First-principles data

Compound & Symmetry & Theory & Result & lab value \\
\hline
tetragonal PbEuTe$_2$ & P4/mmm, No. 123 & r2SCAN+U, with Eu²⁺ and U = 5 eV & r2SCAN+U band gap including 4f electrons 1.28 eV & - \\
orthorhombic CdCr$_2$SeS$_3$ & Imm2, No. 44 & r2SCAN & density 4.61 g/cc; energy relative to the most stable decomposition products 8 meV/atom; atomisation energy per atom 3.74 eV atom⁻¹ & - \\
Mn2Tc3O8 & R3m & r2SCAN+U & ΔH$_f$ -1.76 eV atom⁻¹ & - \\
tetragonal GdHg$_3$In$_4$ & I4/mmm, No. 139 & r2SCAN & ΔH$_f$ -0.21 eV atom⁻¹ & - \\
rhombohedral MgZn(CN$_2$)$_2$ & R-3m, No. 166 & HSE06 & net magnetic moment μ 0.00 μ_B/atom & - \\
Rb3Gd5O9 & P3m1 & r2SCAN & ΔH$_f$ -3.06 eV atom⁻¹ & - \\
cubic Li$_6$BeMoO$_6$F$_2$ & Fm-3m, No. 225 & r2SCAN & elastic shear modulus 48 GPa; E-modulus 130 GPa & - \\
trigonal Rb$_2$NbF$_6$ & P-3m1, No. 164 & r2SCAN & density 4.15 g/cc; atomisation energy per atom 4.73 eV atom⁻¹ & - \\
trigonal cadmium thiogallate & P-3m1, No. 164 & HSE06 & calculated min. direct gap 1.53 eV & CdGa2S4 (I-4): smallest direct gap 3.44 eV (direct, optical absorption) \\
NbMo2O6 & Pc & r2SCAN+U & largest site-resolved magnetic moment 1.67 μ_B; net magnetization 0.00 T; energy of the lowest non-ferromagnetic order relative to the ferromagnetic state -6 meV per magnetic atom & - \\
(111) L12 Cu$_3$Al surface & - & r2SCAN & vacuum work function 4.86 eV & - \\
triclinic BaPbBr$_4$ & P-1, No. 2 & r2SCAN+rVV10 & ΔH$_f$ -1.77 eV atom⁻¹ & - \\